Simulation summary

[hybrid DFT (HSE06)] β-Ga2O3 (C2/m), Ca on Ga's site next to a vacancy of Ga, on the Ga site with 4 O neighbours at a mean 1.84 Å and the Ga site with 6 O neighbours at a mean 2.00 Å, net spin 0 μB at charge -2 and 1 μB at charge -3, in a metastable form at charge -2 (remark: one charge is never the lowest (negative U); may be a broken-symmetry spin state; the pair isn't bound at some charges; an unsure charge correction; the host also self-traps holes; such energies were too low in their lab check): vertical optical emission energy, defect to valence band, charge -3 before capture = 0.60 eV, vertical photoionization energy for hole emission from charge state -2 = 3.02 eV